Simulation summary

We ran r2SCAN+rVV10 on the reaction Ti-O + HF → Ti-F + H-O of one molecule with one Ti-O bond in non-crystalline SrTiO₃ (after reaction, typical Ti–O bond of 1.8 Å (attacked Ti: 4 O, leaving O: 1 Ti, 3 Sr at 109°, 114°, 124° to the bond)) (remark: a learned potential made the glass; other bonds change too; the molecule falls apart with no barrier; the attacked bond doesn't fully break) and found that its Bader charge of the attacked Ti is 2.23 e, its Bader charge of the leaving O is -1.32 e, its Bader charge of the molecule's F is -0.80 e and its Bader charge of the transferred H is 0.57 e.